Computed values

We ran HSE06 on a nitrogen self-interstitial (Nᵢ) in cubic BN [No. 216] (charge +1, spin 1, about D2d symmetry, nucleus: B with 4 N at 1.54 to 1.57 Å, 3.6 Å from the atom with the most spin, mean of 8 alike) and found that its CQ(¹¹B) is -0.21 MHz, its quadrupole asymmetry parameter is 0.04, its ∫(ρ↑ − ρ↓) dV over the atom's Voronoi cell is 0.008 electrons, its Ns↑ − Ns↓ in the atom's PAW sphere is 0.001 electrons and its integrated p spin density inside the atomic PAW sphere is 0.005 electrons.